Calculated properties

Crystal, Symmetry, System, Method, Result, expt.
α-OSn, No. 129, "nanosheet, 3 layers thick", vdW-DF, electron affinity (EA) 2.83 eV, "OSn (P4/nmm): electron affinity = 3.8 eV (printed film about 4 nm thick, UPS)"
HfN₃Zr₂, No. 139, -, r2SCAN, density of states within about 0.2 eV of the Fermi energy 0.306 states/eV per atom, -